Calculated properties

According to DFT (PBEsol), strontium thorium oxide (Sr2ThO4) (Pbam) has a bulk modulus B of 100 GPa. According to DFT (PBEsol), AlZr3C2 MAX phase (P6_3/mmc) has a G of 110 GPa and a Young's modulus of 267 GPa. According to HSE06 hybrid DFT, copper cadmium aluminum sulfide (CuCdAlS3) (C222_1) (carriers: holes) has a smallest principal hole effective mass (HSE06) of 1.84 m₀, a HSE06 hole effective mass along the heaviest direction of 2.14 m₀, an assured hole density-of-states effective mass (HSE06) of 2.76 m₀, a valence band complexity factor N_v*K* from HSE06 of 3.3, an assured valence-band Fermi surface complexity factor N_v*K* from HSE06 of 1.8 and a minimum vertical separation between the two highest valence bands near the VBM (HSE06) of 0.03 eV. At the r²SCAN+rVV10 level, Ca2Ir2Ga (C2/c) shows a ⟨γ⟩_Wulff of 1.34 J/m2, a percentage of total facet area from the dominant form in the equilibrium morphology of 35 %, an equilibrium crystal shape (ECS) flatness of 1.04, a crystal elongation from the Wulff construction of 1.08, a particle sphericity from the Wulff construction of 0.94 and a formation energy of a 5 nm nanoparticle of -0.376 eV per atom. According to r2SCAN meta-GGA, a neutral missing Cu atom (VCu) in Cu-Au-Al compound Cu2Au5Al (Pbam) (copper chemical potential at its upper limit) has a formation enthalpy of 0.34 eV. According to r2SCAN meta-GGA, the Ba-Pd-Zn compound Ba3Pd2Zn3 (Cmcm) has a bulk modulus B of 35 GPa. According to r2SCAN meta-GGA, the (210) surface of B2 YMg (Pm-3m) has a γ_surf of 1.12 J/m2. According to r²SCAN+rVV10, zinc beryllium selenide (ZnBe2Se3) (Cc) has a mass density of 4.74 g cm⁻³, a decomposition energy ΔE_d (compound minus competing phases) of 12 meV atom⁻¹ and a cohesive energy of 3.82 eV per atom.